DFT results

trigonal Li2 Si1 (P3121), non-spin-polarized by r2SCAN => volume 15.2 Å³/atom